Compound & Case & Functional & Remark & Potential energy change at 27.34 fs [eV] & Potential energy change at 58.51 fs [eV] & Potential energy change at 105.25 fs [eV] & Potential energy change at 362.38 fs [eV] & Potential energy change at 557.17 fs [eV] & Potential energy change at 716.89 fs [eV] \\
\hline
aluminum (100) (clean starting surface, added chlorine coverage 18.9 nm⁻²) & recoil ejection of AlCl2 from the surface, single trajectory, recoil energy 2.353 eV, whole AlCl2 group kicked along the outward surface normal, 2 Al–Cl bonds to the surface, group's Al atom 1.30 Å below the topmost atom, 1.27 nm² cell, 0 K & r²SCAN molecular dynamics & may be off, as the trajectory didn't conserve energy well & 0.49 & 0.90 & 1.32 & 1.48 & 1.06 & 0.67 \\